| Formula | Space group | Method | Result |
|---|---|---|---|
| LiCrHB₂O₆ | C2/c, monoclinic | r2SCAN+U | total magnetic moment per atom 0.2 μ_B/atom |
| Mo-Co-Ni compound MoCo₃Ni₃ | R3, rhombohedral | r2SCAN | heat of formation 0.1 eV/atom |